Calculated properties

| Formula | Symmetry | Case | Functional | Result |
|---|---|---|---|---|
| Al(IO3)3 | P63 | - | DFT (r2SCAN) | volume 14 Å³ per atom |
| 2H-CuCrO₂ | - | - | DFT (r2SCAN) | magnetic moment 0.0 μB per atom |
| double perovskite Ca₃WO₆ | - | - | r2SCAN+U | bulk modulus 132 GPa |
| MnCoGe | P63mc | - | DFT (r2SCAN) | volume 13 Å³ per atom |
| monoclinic AgZnInTe₃ | Cm, no. 8 | - | hybrid DFT (HSE06) | calculated least direct gap 1.02 eV |
| tetragonal Y₂O₂Te | I4/mmm, no. 139 | - | DFT (r2SCAN) | volume 19 Å³ per atom |
| monoclinic InSb₃Se₆ | P2₁/m, no. 11 | - | hybrid DFT (HSE06) | calculated band gap 0.7 eV |
| tetragonal Fe₄CoGa | P4/mmm, no. 123 | (0 0 1)-oriented surface | DFT (r2SCAN) | work function 4.5 eV |